Simulation summary

Task: estimate the r2SCAN result for Zn6Rh3Ta2Hf in #35.
Answer: formation energy from the elements -0.3 eV/atom

Task: estimate the PET-MAD-S 1.6 (machine-learned potential) result for Nb2TaZr in #123.
Answer: formation energy from the elements 0.0 eV/atom

Q: What does rVV10 give for Sb4STe5 in C2/m?
A: The formation energy from the elements is -0.2 eV/atom.

Q: What does PBEsol give for ordered Na0.25Li0.75RuO2 in #12?
A: The formation energy from the elements is -1.2 eV/atom.

Task: estimate the vdW-DF3-opt2 result for SnRh2Ti in #139 (remark: doubtful: it includes the strain energy of another functional's geometry).
Answer: formation energy from the elements -0.7 eV/atom

Q: What does RPA@r²SCAN give for WCr4V3 in #229?
A: The formation energy from the elements is -0.1 eV/atom.

Task: estimate the r2SCAN result for AgGdMg in #189 (remark: not the ground state; doubtful: it relaxed to a cell whose proportions differ from the given one's by over 8%).
Answer: formation energy from the elements -0.2 eV/atom

Q: What does HSE06 give for NbTiZrSb in #139?
A: The formation energy from the elements is -0.4 eV/atom.